DFT results

rev-vdW-DF2 predicts that SiH2CH3 adsorbed on Si-terminated tetragonal WSi2(112) precovered with 8.0 Cl per nm² (1.24 nm² cell) (remark: the surface itself rearranges; the layer rearranges into a higher form than its reference, and a lower one may exist; the layer has a lower arrangement that the search missed; may include a further rebuilding of the surface) has a net Bader charge on the adsorbate of 0.39 e, a work function change on adsorption of -0.43 eV and a highest harmonic wavenumber of the adsorbate of 3047 cm-1.

rev-vdW-DF2 gives HCOOH adsorbed on Ir(111) precovered with 1.9 (Cp) per nm² (1.61 nm² cell) (remark: the layer has a lower arrangement that the search missed) a net Bader charge on the adsorbate of -0.05 e, a work function change on adsorption of -0.19 eV and a highest harmonic wavenumber of the adsorbate of 2976 cm-1.